Mo2RhPt5 [Amm2] by r2SCAN meta-GGA => calculated band gap with spin-orbit coupling 0.00 eV